| Crystal | Symmetry | System | Functional | Remark | Energy of substitution [eV] |
|---|---|---|---|---|---|
| cubic Ti₆ZnBi | Pm3̄ | Ge_Bi center, substituted fraction x = 1/4 | OFR2 | doubtful: it includes the strain energy of another functional's geometry | -1.4 |